| formula | symmetry | functional | remark | formation energy referenced to the Immm phases of Li3Cl2Br and Na3Cl2Br [meV per atom] |
|---|---|---|---|---|
| Br2 Cl4 Li1 Na5 | C2 | WC | doubtful: it includes the strain energy of another functional's geometry | 10.64 |